Simulation summary

formula, space group, system, theory, remark, result, measured
W2CrMoO12, Imm2, -, r2SCAN meta-GGA, -, volume per atom 13.9 Å3/atom, -
corundum-type diindium trioxide, R-3c, "(0001) facet, slab thickness = 4.9 Å", MACE-MPA-0 (machine-learned potential), -, γ_surf 1.15 J/m2, -
BiSbSeTe2, R3m, -, PBE+D3(BJ), -, unit-cell parameter a 4.244 angstrom; c lattice constant 29.51 angstrom; ρ 7.196 g/cc; mean nearest-neighbour distance 3.018 angstrom; average layer spacing d_avg 9.837 angstrom, -
alpha-cristobalite SiO2, P43212, -, GGA-PBE, -, theoretical band gap E_g 5.65 eV, "SiO2 (amorphous, fused silica): band gap 9.0 eV (298 K)"
Cd3SSeTe, P3m1, "neutral vacancy on the S sublattice (V(S)) (site 2 of 2), supercell of 36 atoms", GGA-PBE, -, average outward displacement of the defect's nearest neighbors 0.080 angstrom; largest host-atom relaxation distance 0.842 angstrom, -
LuNi2B2C, I4/mmm, "Cu substituting for Ni, 25% Cu", GGA-PBE, "doubtful: the average over energy may be far from the value at the Fermi level itself, and can even change the other way", D(E) averaged from about 0.4 eV below to about 0.4 eV above E_F 0.453 states/eV per atom, -
K2Li8TaNbO10, P1, -, GGA-PBE, -, volume per atom 11.2 Å3/atom, -
chalcopyrite CGSe, I-42d, "(110) facet, slab thickness = 5.9 Å", DFT-LDA, -, E_vac − E_VBM 5.61 eV, -
K2PtF6, P-3m1, "Rb substituting for K, 1 in 12", PET-OMAD-S (machine-learned potential), -, energy of substitution 0.00 eV, -
Be4NiSi, F-43m, "Ge dopant on a Be site (Ge(Be)), sublattice concentration 1/16", r2SCAN meta-GGA, -, D(E) averaged from about 0.4 eV below to about 0.4 eV above E_F 0.251 states/eV per atom, -
NbTaTi2Si4, Pmmm, "neutral vacancy on the Ti sublattice (V(Ti)) (next to 8 Si and 4 Ta), supercell of 32 atoms", GGA-PBEsol, -, D(E) averaged from about 0.4 eV below to about 0.4 eV above E_F 0.512 states/eV per atom, -
B2 caesium hydride, -, "(110) facet, slab thickness = 13.6 Å", PET-OMat-S (machine-learned potential), -, γ_surf 0.14 J/m2, -